DFT results

Co2Se2ICl (Pmm2) by r²SCAN+rVV10 → E_f -0.41 eV per atom
VNpBaO6 (P312) by r2SCAN → nearest-neighbour V–O distance 1.93 Å, nearest-neighbour Np–O distance 2.07 Å, nearest-neighbour Ba–O distance 2.70 Å